Simulation summary

Calculations on a free-standing wire, 0.55 nm across and running along [100], of cubic Al (space group Fm-3m) (6 atoms/cell) with PBEsol on rescaled r2SCAN geometries (remark: not checked against measurements; partly reconstructed from the ideal cut) yield an energy per atom relative to the bulk crystal at 0 K of 0.931 eV per atom and a surface excess energy based on nominal area at 0 K of 1.28 J m⁻².
Calculations on an O atom (neighbours Ga at 1.86 Å (which has 5 O), Ga at 2.01 Å (5 O), In at 2.11 Å (5 O); H at 2.21 Å; 2.21 Å from the defect) at an O vacancy holding one H (charge -1; as H on metal; the missing O was bonded to 1 In, 1 Ga and 1 Zn; nearest metals In at 1.5 Å, Ga at 1.6 Å, Ga at 2.6 Å, Ga at 3.5 Å and Ga at 3.6 Å) in amorphous InGaZnO4 with LAK ΔSCF on r2SCAN geometries (remark: not checked against measurements; a learned potential made the glass; the structure isn't a minimum in HSE06; metals trap two of the electrons, and in HSE06 such forms are almost never as stable as charge +1; without the cell's charged background, about 0.2 eV higher per unit of positive charge) yield an EB(O 1s) − ⟨EB(O 1s, defect-free film)⟩ of -0.95 eV.